DFT results

the aqueous conversion of [Fe(HCO3)(OH)(H2O)4]⁺ (octahedral, sextet, ligand bound by 1 O, protonated at O) to [Fe(CO3)(H2O)4]⁺ (octahedral, sextet, ligand bound by 2 O), balanced by liquid water; ligand, in any protonation state: carbonate | r²SCAN-D4/SMD//B3LYP-D4 with no outer waters (remark: not checked against measurements) | change in standard Gibbs free energy at 25 °C: 9.4 kJ mol⁻¹
gaseous Mo(CO)3(PMe3), name: tricarbonyl(trimethylphosphine)molybdenum | ωB97X-D3(BJ) | ZPVE: 3.834 eV
Si₃Ge (space group P-4m2) with substitutional P occupying 1.56% of the Ge sublattice (1.9×10²⁰ atoms/cm³), ordered alloy, periodic array of neutral dopants, at the undoped r2SCAN lattice, no spin-orbit coupling | TASK on r²SCAN geometries (remark: not checked against measurements) | doping-induced valence band edge shift (aligned at the host cores): -0.013 eV | spectral weight retained by the valence band edge: 98 % | fraction of the valence band edge state on phosphorus: 0.2 % | CBM shift upon doping, with host-core alignment: -0.042 eV | conduction-band-edge spectral weight after doping: 99 % | fraction of the conduction band edge state on phosphorus: 1.6 %
amorphous InGaZnO₄ generated with a cooling rate of 270 K/ps, O atom (bonded to 1 In, 1 Ga and 2 Zn; 3.15 Å from the defect) at interstitial H (charge -1; as H on metal; nearest metals Ga at 1.6 Å, Ga at 2.0 Å, In at 2.6 Å, Zn at 3.5 Å and Zn at 3.5 Å) | LAK on r²SCAN geometries (remark: such values missed their lab check; a learned potential made the glass; usually not the lowest form at this charge; the sign means little, as η is near 1) | ¹⁷O quadrupole coupling constant (C_Q): 1.39 MHz
gaseous WSCl3⁻, triplet, anion of: trichlorosulfidotungsten | ωB97X-D3(BJ) | d(W–S): 2.143 angstrom | minimum W–Cl distance between central atom and ligand: 2.324 angstrom | max. central atom-ligand distance d(W-Cl): 2.334 angstrom | minimum Cl-W-Cl angle: 101 degrees | largest Cl–W–Cl bond angle: 111 degrees | smallest angle between W–Cl and W–S bonds at the same W atom: 113 degrees
the gas-phase reaction Pt(CH3)2(cod) → Pt(CH3)2 + cod, cod: 1,5-cyclooctadiene | RPBE//PBE0-D3(BJ) (remark: not checked against measurements) | ΔH_298K of reaction: 143.1 kJ mol⁻¹
SiCl3N(CH3)2 adsorbed on Si-terminated TaSi2(10-12) | optB88-vdW//rev-vdW-DF2 (remark: the same calculation in rev-vdW-DF2 missed its lab check) | adsorption energy ΔE_ads (exothermic negative): -0.85 eV | ΔE_form against gas-phase CH₄, NH₃, SiH₄, HCl and H₂: -2.06 eV
4H-SiC, P–B complex (PC–BC), in its lowest form at each charge | r²SCAN (remark: not checked against measurements) | minimum principal component of the elastic dipole tensor, charge state +1, Fermi level at the valence band maximum (positive for expansion): 16.4 eV | intermediate principal double-force moment of the defect (elastic dipole, positive = expansive), charge +1, Fermi level at the top of the valence band: 24.0 eV | largest principal elastic dipole component, q = +1, Fermi level referenced to and set at the VBM (positive sign for lattice dilation): 28.2 eV